DFT results

Rh3La2Ge (R-3m) / optB88-vdW / D(E) averaged from about 0.4 eV below to about 0.4 eV above EF: 0.529 states/eV per atom
θ-TaN (P-6m2), Ni substituting for Ta, 1 in 18 / GGA-PBEsol / D(E) averaged from about 0.4 eV below to about 0.4 eV above EF: 0.156 states/eV per atom
CoNb (Pnma) / PET-OMat-S (machine-learned potential) / formation energy per atom: -0.14 eV/atom
Sc5AlN6 (Cmmm), (010) surface, 19.8 Å film / GGA-PBEsol / surface energy γ: 1.21 J m-2
SnPd5 (Cmme) / PET-OMat-S (machine-learned potential) / VRH shear modulus G: 42.23 GPa / Young's modulus (Voigt–Reuss–Hill average): 116.0 GPa / νH: 0.373 / polycrystalline longitudinal elastic wave velocity vl: 4.309 km/s / transverse sound velocity vt of the polycrystalline aggregate: 1.939 km/s / ΘD (elastic): 258.2 K
AlPt2CaSi (P4/nmm) / r²SCAN / D(E) averaged from about 0.4 eV below to about 0.4 eV above EF: 0.513 states/eV per atom
CuV9 (Cmmm), (010) slab, film thickness 4.0 Å / r²SCAN / E_vac − EF: 4.46 eV
Ni3B (I-4), (100) slab, film thickness 8.3 Å / r²SCAN+rVV10 / E_vac − EF: 4.92 eV
Ga6PtCa (P4/mmm), Pd_Pt, site fraction 1/4 / GGA-PBEsol / D(E) averaged from about 0.4 eV below to about 0.4 eV above EF: 0.288 states/eV per atom
Pt4Rh4V (I4/mmm), (100) slab, film thickness 8.1 Å / r²SCAN / surface energy γ: 2.54 J m-2
anti-CdI2-type Ti2O (P-3m1), F substituting for O, 1 in 9 / vdW-DF3-opt2 / D(E) averaged from about 0.4 eV below to about 0.4 eV above EF: 0.451 states/eV per atom
YSr4Se5 (I4/m), Zr_Sr, site fraction 1/16 / r²SCAN+SOC / D(E) averaged from about 0.4 eV below to about 0.4 eV above EF: 0.239 states/eV per atom
Ru2MgGe2 (P4/mbm), neutral Ru_Mg, supercell of 30 atoms / r²SCAN / average outward displacement of the defect's nearest neighbors: -0.032 Å / maximum atomic displacement in the host lattice: 0.242 Å
In3AlScYTe6 (C2) / LAK / D(E) averaged from about 0.4 eV below to about 0.4 eV above EF: 0.186 states/eV per atom
Cu2AgAl3 (P4/mmm) / GGA-PBEsol / D(E) averaged from about 0.4 eV below to about 0.4 eV above EF: 0.311 states/eV per atom
K2NiF4-type Ca2SiO4 (I4/mmm), Pb substituting for Si, 1 in 5 / r²SCAN+SOC (remark: doubtful: it includes the strain energy of another functional's geometry) / substitutional energy: 8.71 eV